Calculated properties

Zn_Al point defect close to the interface of amorphous Al<sub>2</sub>O<sub>3</sub> on amorphous InGaZnO<sub>4</sub> (a-Al<sub>2</sub>O<sub>3</sub> side, 5.0 Å from interface 1, site with 5 O nearest neighbors) was studied in TASK (remark: one site in one model; not converged with the cell's size; the same calculation in HSE06 missed its lab check), where its effective correlation energy U (charge 0) equals 0.82 eV.

nitrogen vacancy near the Al<sub>2</sub>O<sub>3</sub>/Al<sub>0.25</sub>Ga<sub>0.75</sub>N(0001) interface (Al<sub>0.25</sub>Ga<sub>0.75</sub>N side of interface 2, the N-face (000-1) of Al<sub>0.25</sub>Ga<sub>0.75</sub>N facing Al<sub>2</sub>O<sub>3</sub>, 3.5 Å in, 4 Ga neighbours) was studied in HISS (remark: one site in one model; the same calculation in HSE06 missed its lab check), where its effective correlation energy U (charge +1) equals 2.51 eV and its effective correlation energy U (charge 0) equals -0.08 eV.

Within HSE06, O_i point defect near the interface of a-Al<sub>2</sub>O<sub>3</sub> on a-SiO<sub>2</sub> (d = 3.4 Å into a-Al<sub>2</sub>O<sub>3</sub> (interface 1), coordination 1 O + 1 Si for charge +1 and 2 Si for charge -2) (remark: one site in one model; the defect moves or rebonds away from this site; its depth differs with its charge; this method missed its lab check) is found to have an effective correlation energy U (charge 0) of 2.03 eV.

Within HISS, carbon substituted for silicon near the interface of SiO<sub>2</sub> with the (11-20) face of 4H-SiC (depth 0.9 Å on the 4H-SiC side of interface 1, 3C+1O coordination) (remark: one site in one model; the same calculation in HSE06 missed its lab check) is found to have an effective correlation energy U (charge +1) of 0.36 eV, an effective correlation energy U (charge 0) of 3.42 eV and an effective correlation energy U (charge -1) of 0.44 eV.

Within HSE06, interstitial O near the interface of non-crystalline Al<sub>2</sub>O<sub>3</sub> on β-Ga<sub>2</sub>O<sub>3</sub>(-201) (0.7 Å into the β-Ga2O3 from interface 1, bonded to 1 Al + 1 Ga + 1 O at charge +1, bonded to 3 Al at charge -2) (remark: one site in one model; the defect moves or rebonds away from this site; its depth differs with its charge; this method missed its lab check) is found to have an effective correlation energy U (charge 0) of 2.03 eV and an effective correlation energy U (charge -1) of -0.46 eV.

Within r²SCAN, a Ga vacancy near the interface of pseudomorphic Al0.5Ga0.5N on GaN(0001) (1.6 Å into the Al0.5Ga0.5N from interface 1, the Ga face, (0001), of GaN against Al0.5Ga0.5N, at a site bonded to 4 N) (remark: one site in one model; a broken-symmetry spin state; the same calculation in HSE06 missed its lab check) is found to have an effective correlation energy U (charge 0) of 0.92 eV.

Within DD-PBE0, oxygen interstitial defect in a-Ga-Zn-O, Ga/Zn = 5/1 (site whose charge-0 minimum is a peroxide ion, with an Ga neighbour at 1.89 Å for one O and Ga neighbours at 1.93 and 1.96 Å for its partner O) (remark: a learned potential made the glass; not checked against measurements, and a related check on crystals missed; a single hole may be bound too weakly; one site in one model; a lower form of another sort isn't counted) is found to have an effective correlation energy U of -1.29 eV.

Within HISS, O vacancy near the amorphous La<sub>2</sub>O<sub>3</sub>/amorphous SiO<sub>2</sub> interface (a-La<sub>2</sub>O<sub>3</sub> side, 2.4 Å from interface 1, site with 3 La nearest neighbors) (remark: one site in one model; a lower structure may be missing; the same calculation in HSE06 missed its lab check) is found to have an effective correlation energy U (charge +1) of 0.73 eV.

Within HISS, a near-interfacial C_i defect in the Al<sub>2</sub>O<sub>3</sub>-on-4H-SiC(0001) structure (5.4 Å deep on the 4H-SiC side of interface 2, C-face 4H-SiC(000-1)/Al<sub>2</sub>O<sub>3</sub>, 1 C + 2 Si bonds at q = +2, 4 Si bonds at q = -2) (remark: one site in one model; the defect moves or rebonds away from this site; its depth differs with its charge; the same calculation in HSE06 missed its lab check) is found to have an effective correlation energy U (charge -1) of -0.11 eV.

Within TASK, Zn on Hf's site near the interface of amorphous HfO2 on amorphous In3GaZn2O8 (0.9 Å into the amorphous HfO2 from interface 2, at a site bonded to 8 O) (remark: one site in one model; includes a wider rearrangement of the stack; involves a charge at which the stack's own anions bond to each other; the same calculation in HSE06 missed its lab check) is found to have an effective correlation energy U (charge 0) of 0.59 eV and an effective correlation energy U (charge -1) of -0.24 eV.

Within DD-PBE0, an interstitial O<sub>2</sub> molecule in a-GaZnO with Ga:Zn = 1:2 (averaged over sites bordering voids) (remark: a learned potential made the glass; not checked against measurements, and a related check on crystals missed) is found to have an effective correlation energy U of 0.06 eV.

Within HSE06, O_i near the Al<sub>2</sub>O<sub>3</sub>/GaAs(001) interface with Ga termination (8.1 Å into the GaAs from interface 2, the lower cation-terminated (001) face of GaAs against Al2O3, bonded to 1 As + 1 Ga at charge 0, bonded to 4 Ga at charge -2) (remark: one site in one model; this method missed its lab check) is found to have an effective correlation energy U (charge -1) of -2.01 eV.